Calculated properties

In2Ga5P2As5 (space group Cm, no. 8), Vac_In^0 (next to 1 As and 3 P), 42-atom cell by DFT-r2SCAN → mean outward shift of the defect site's first shell of neighbours -0.194 Å, largest shift of a host atom 0.249 Å
Li3LaAs2, thin (10-10)-oriented layer, about 11 Å thick, with Ag for the outermost Li by DFT-HSE06 → electron affinity 4.42 eV
Ti2Fe3Sb2 (space group R3m, no. 160), (11-20) face, 6.3 Å film by r2SCAN+rVV10 (remark: doubtful: it includes the strain energy of another functional's geometry) → surface energy 2.25 J/m²
Pd3AuBi2Sb6 (space group R-3, no. 148) by PET-OMat-S (machine-learned potential) → formation energy -0.23 eV per atom